compound; space group; case; method; remark; result; observed
triclinic GaPSe₃S; P1; -; r2SCAN+rVV10 and r2SCAN; signs depend on the cell's orientation; "piezoelectric stress constant (e31) -0.05 C/m2; piezoelectric stress constant (e32) 0.09 C/m2; piezoelectric stress constant (e33) 0.04 C/m2; piezoelectric stress constant (e34) -0.02 C/m2; piezoelectric stress constant (e35) -0.04 C/m2; piezoelectric stress constant (e36) 0.10 C/m2"; -
monoclinic Cs₂U₂O₇ (cesium uranium oxide); C2/m; -; r²SCAN; -; specific isochoric heat capacity cv at T = 298 K 0.268 J g⁻¹ K⁻¹; -
Ca4O(PO4)2; P21; -; r²SCAN; -; "optical dielectric constant 2.82; ionic contribution to the dielectric constant 7.63; optical refractive index 1.68; refractive index anisotropy (Δn) 0.009; sub-gap reflectivity R 0.064; αel 17.8 Å³ per formula unit"; refractive index = 1.651 (at 589 nm, middle principal value)
tetragonal CuInSiSe₄; I4̄; temperature: 300 K; r2SCAN+rVV10; -; "median heat-carrier MFP 100 nm; median heat-carrier speed 1.9 km s⁻¹; median phonon lifetime (heat-carrying modes) 40 ps"; -